Crystal	Space group	System	Method	50% quantile of the κ<sub>L</sub>-weighted phonon frequency distribution [cm⁻¹]	90% quantile of the κ<sub>L</sub>-weighted phonon frequency distribution [cm⁻¹]
defect chalcopyrite CdIn2Te4	I-4	at 300 K	r²SCAN+rVV10	26	49
Ba<sub>2</sub>La<sub>4</sub>CuPtO<sub>10</sub>	Cmmm	at 300 kelvin	r²SCAN	54	299
Ba<sub>4</sub>PtO<sub>6</sub>	R-3c	at 300 kelvin	r²SCAN	46	151
aluminium monoxycarbide	P-4m2	at 600 kelvin	r²SCAN	191	359
CuPt<sub>2</sub>F<sub>12</sub>	P-1	at 300 kelvin	r²SCAN+rVV10	39	92
MoAl<sub>5</sub>	P6<sub>3</sub>22	at 300 kelvin	r²SCAN	113	286
Ba2VSe4	P21/m	at 600 K	r²SCAN+rVV10	32	138
AsP	R-3m	at 600 K	r²SCAN+rVV10	88	140
xenotime YPO4	I41/amd	at 600 K	r²SCAN	93	236
BaTi2O5	Pnma	at 300 K	r²SCAN	57	323
CuCrSbO<sub>6</sub>	P4<sub>2</sub>nm	at 300 kelvin	r²SCAN+U	91	215
gallium orthotantalate	Pnc2	at 600 kelvin	r²SCAN	71	324
CsTbCdSe<sub>3</sub>	Cmcm	at 300 kelvin	r²SCAN+rVV10	37	118
Zr<sub>3</sub>Pt<sub>4</sub>Sb<sub>4</sub>	I-42m	at 600 kelvin	r²SCAN	42	90
MgMo<sub>2</sub>O<sub>2</sub>(PO<sub>4</sub>)<sub>2</sub>	P-1	at 300 kelvin	r²SCAN+U	83	210
AgFeCr<sub>4</sub>Se<sub>8</sub>	F-43m	at 300 kelvin	r²SCAN	30	108